First-principles data

[rev-vdW-DF2] diffusion of magnesium in bulk copper (remark: the same calculation in r2SCAN missed its lab check): migration energy of the Mg–vacancy pair on Cu sites = 0.70 eV